tetragonal Ti4FeAu3 (P4/mmm), biaxial ε∥ = +1.5%, (110) plane by EAM (force field) => energy relative to the unstrained structure 1.970 meV/atom, ⟨σ∥⟩ (tension positive) 1.146 GPa